orthorhombic CaLa2H8 (space group Immm); derived from the RPA on formation and cohesion (on r2SCAN's orbitals); formation energy per H atom by the RPA: -0.847 eV